Computed values

compound	method	remark	hole barrier [eV]
Fm-3m Ag (100)/Fm-3m PbS (100)	r2SCAN+rVV10 with HSE06 band edges	this method failed a lab check: a barrier's change between two metals on one substrate	0.590
a-Zr0.7Be0.3O1.7 gate dielectric on 4H-SiC	r2SCAN with hybrid band edges	a learned potential made the glass	2.08
Pm-3n Nb3Au (100)/Fm-3m PbTe (100)	r2SCAN+rVV10 with HSE06 band edges	this method failed a lab check: a barrier's change between two metals on one substrate	0.585
monolayer BiOCl on Sc(0001)	r2SCAN+rVV10 with HSE06 band edges	the sheet didn't stay whole; this method failed a lab check: a barrier's change between two contacts, against spectra	3.35
P63/mmc Nd (0001)/R-3m Bi2GeTe4 (0001)	r2SCAN+rVV10 with HSE06 band edges	this method failed a lab check: a barrier's change between two metals on one substrate; 4f levels left out	0.518
IrSi3 on amorphous HfO2	r2SCAN with HSE06 band edges	a learned potential made the glass; doubtful	4.11
a-Y2Zr2O7 gate dielectric on 4H-SiC	r2SCAN with hybrid band edges	a learned potential made the glass	2.44
Ir3Co on amorphous HfSiO4	r2SCAN with HSE06 band edges	a learned potential made the glass; doubtful	3.65
Fm-3m Ni (111)/Fm-3m PbS (111)	r2SCAN+rVV10 with HSE06 band edges	this method failed a lab check: a barrier's change between two metals on one substrate	0.142
Ni3Al deposited on a-HfO2	r2SCAN with HSE06 band edges	a learned potential made the glass; doubtful	3.85
BiPt deposited on a-SiO2	r2SCAN with HSE06 band edges	a learned potential made the glass; doubtful	5.34
Sb3Pb deposited on a-Al2O3	r2SCAN with HSE06 band edges	a learned potential made the glass; doubtful	4.02
Ca3Ta on amorphous HfSiO4	r2SCAN with HSE06 band edges	a learned potential made the glass; doubtful	5.15
CdZr deposited on a-SiO2	r2SCAN with HSE06 band edges	a learned potential made the glass; doubtful	5.45
Fm-3m Ag (110)/I4/mmm Bi2O2Te (103)	r2SCAN+rVV10 with HSE06 band edges	this method failed a lab check: a barrier's change between two metals on one substrate	0.606
Sr3Hf deposited on a-HfO2	r2SCAN with HSE06 band edges	a learned potential made the glass; doubtful	4.67
Fm-3m Fe3Al(111) on R-3m Ge4As2Te7(0001)	r2SCAN+rVV10 with HSE06 band edges	this method failed a lab check: a barrier's change between two metals on one substrate	0.0799
CaPt deposited on a-Al2O3	r2SCAN with HSE06 band edges	a learned potential made the glass; doubtful	4.96
amorphous SrO on GaN	r2SCAN with hybrid band edges	a learned potential made the glass	0.114
SbTa deposited on a-HfSiO4	r2SCAN with HSE06 band edges	a learned potential made the glass; doubtful	3.98
a-Al0.8Hf0.2O1.6 gate dielectric on 4H-SiC	r2SCAN with hybrid band edges	a learned potential made the glass	2.72
a-ZrO1.45N0.36 gate dielectric on 4H-SiC	r2SCAN with hybrid band edges	a learned potential made the glass	1.13
NbSi3 deposited on a-ZrO2	r2SCAN with HSE06 band edges	a learned potential made the glass; doubtful	4.00
Ta3Hf on amorphous ZrO2	r2SCAN with HSE06 band edges	a learned potential made the glass; doubtful	4.04